First-principles data

Calculations on a Ga atom (neighbours O at 1.87, 1.88 and 1.90 Å; nearest metal Ga at 2.99 Å; 1.87 Å from the defect) with the most spin in its sphere at an O vacancy (charge +1; the missing O was bonded to 3 Ga; nearest metals Ga at 1.9 Å, Ga at 2.2 Å, Ga at 2.3 Å, Ga at 3.3 Å and Ga at 3.4 Å) in amorphous Ga2O3 with LAK on r2SCAN geometries (remark: not checked against measurements; a learned potential made the glass; the isotropic part lacks core polarization; this form is never the stable one in HSE06) yield an isotropic ⁶⁹Ga hyperfine coupling of 3201 MHz, a principal ⁶⁹Ga hyperfine value (smallest in size) of 3120 MHz, a principal ⁶⁹Ga hyperfine value (middle in size) of 3122 MHz and a principal ⁶⁹Ga hyperfine value (largest in size) of 3363 MHz. With LAK on r2SCAN geometries, we obtain for a Ga atom (neighbours O at 1.84, 1.87, 1.91, 1.97 and 2.08 Å; nearest metal Ga at 2.89 Å; 4.48 Å from the defect) at an O vacancy (charge +1; the missing O was bonded to 1 Ga and 2 Zn; nearest metals Ga at 1.9 Å, Zn at 2.3 Å, Zn at 2.5 Å, Ga at 3.3 Å and Ga at 3.5 Å) in amorphous gallium zinc oxide with an atomic Ga:Zn ratio of 5:1 (remark: not checked against measurements; a learned potential made the glass; the isotropic part lacks core polarization; this form is never the stable one in HSE06) an isotropic ⁶⁹Ga hyperfine coupling of 33.5 MHz, a principal ⁶⁹Ga hyperfine value (smallest in size) of 31.3 MHz, a principal ⁶⁹Ga hyperfine value (middle in size) of 32.0 MHz and a principal ⁶⁹Ga hyperfine value (largest in size) of 37.1 MHz.